compound; symmetry; system; theory; density of states within about 0.4 eV of the Fermi level [states/eV per atom]
Zr5InPb3; P63/mcm; -; AM05; 0.704
Y2Zn2In; P4/mbm; neutral C interstitial, 30-atom cell; r2SCAN+SOC; 0.654
ZrPdZn11; P-1; neutral Pd-on-Zn antisite (next to 1 Pd, 9 Zn and 2 Zr), 26-atom cell; HSEsol; 0.283
Ge6SiSn3; Cm, #8; point defect Sb_Ge (site 2 of 6), site fraction 1/18; r²SCAN; 0.171